DFT results

We ran PBE on a neutral O vacancy (site 2 of 8) in Hf2ZrTiO8 in Pm (24-atom cell) and found that its mean outward displacement of first-shell atoms from the defect site is -0.114 Å and its largest displacement of a host atom is 0.226 Å.
When a neutral Hf vacancy (next to 6 Te) in Hf2SeTe3 in P3m1 (24-atom cell) is calculated with PBE+D3(BJ), the mean outward displacement of first-shell atoms from the defect site is -0.127 Å and the largest displacement of a host atom is 0.154 Å.
When a neutral Mo vacancy (V<sub>Mo</sub>) in hexagonal MoNbS<sub>2</sub>Se<sub>2</sub> in P-6m2 (24-atom supercell) is calculated with PBE+D3(BJ), the mean outward displacement of first-shell atoms from the defect site is -0.038 Å and the largest displacement of a host atom is 0.038 Å.
We ran PBEsol on a neutral P vacancy (site 1 of 6) in InGa2Al3P6 in Cm (36-atom cell) and found that its mean outward displacement of first-shell atoms from the defect site is -0.251 Å and its largest displacement of a host atom is 0.445 Å.
When a neutral Pt vacancy in PtNiS2 in R3m (28-atom cell) is calculated with rev-vdW-DF2, the mean outward displacement of first-shell atoms from the defect site is -0.201 Å and the largest displacement of a host atom is 1.431 Å.
We ran r2SCAN on a neutral Ge-on-Sn antisite in Sn2SiGeO8 in Immm (24-atom cell) and found that its mean outward displacement of first-shell atoms from the defect site is -0.091 Å and its largest displacement of a host atom is 0.117 Å.
When a neutral Ca vacancy (V<sub>Ca</sub>) in rhombohedral Pt<sub>3</sub>Ca<sub>2</sub>O<sub>8</sub> in R-3m (26-atom supercell) is calculated with LDA, the mean outward displacement of first-shell atoms from the defect site is 0.093 Å and the largest displacement of a host atom is 0.146 Å.
When a neutral Bi vacancy (V<sub>Bi</sub>) in half-Heusler BiPtY (24-atom supercell) is calculated with LDA, the mean outward displacement of first-shell atoms from the defect site is 0.095 Å and the largest displacement of a host atom is 0.095 Å.
We ran PBEsol on a neutral Ta vacancy (V<sub>Ta</sub>) (site 2 of 3) in monoclinic TaSrNO<sub>2</sub> in C2/m (40-atom supercell) and found that its mean outward displacement of first-shell atoms from the defect site is 0.130 Å and its largest displacement of a host atom is 0.284 Å.
When a neutral Hf vacancy (V<sub>Hf</sub>) in orthorhombic TiHfSi<sub>4</sub> in F222 (36-atom supercell) is calculated with PBE, the mean outward displacement of first-shell atoms from the defect site is -0.093 Å and the largest displacement of a host atom is 0.220 Å.
We ran r2SCAN on neutral antisite Ta on the vanadium sublattice (Ta<sub>V</sub>) in rhombohedral VTa<sub>2</sub>B<sub>6</sub> in R-3m (36-atom supercell) and found that its mean outward displacement of first-shell atoms from the defect site is 0.029 Å and its largest displacement of a host atom is 0.030 Å.
We ran PBE on neutral antisite In on the As sublattice (In<sub>As</sub>) (next to 1 Al and 3 In) in trigonal AlIn<sub>2</sub>As<sub>3</sub> in P3m1 (24-atom supercell) and found that its mean outward displacement of first-shell atoms from the defect site is 0.129 Å and its largest displacement of a host atom is 0.259 Å.
We ran PBE on a neutral Se vacancy (site 1 of 2) in Cd4SSe2Te in P3m1 (32-atom cell) and found that its mean outward displacement of first-shell atoms from the defect site is -0.212 Å and its largest displacement of a host atom is 1.143 Å.
When a neutral Pb vacancy in PbTiO3 in P4mm (30-atom cell) is calculated with LDA, the mean outward displacement of first-shell atoms from the defect site is 0.191 Å and the largest displacement of a host atom is 0.544 Å.
When a neutral Al vacancy (site 3 of 3) in GaAl5N6 in R3 (48-atom cell) is calculated with PBE, the mean outward displacement of first-shell atoms from the defect site is 0.199 Å and the largest displacement of a host atom is 0.234 Å.
We ran PBEsol on a neutral Te vacancy (V<sub>Te</sub>) in cubic Pb<sub>4</sub>TeSe<sub>3</sub> in Pm-3m (32-atom supercell) and found that its mean outward displacement of first-shell atoms from the defect site is -0.162 Å and its largest displacement of a host atom is 0.162 Å.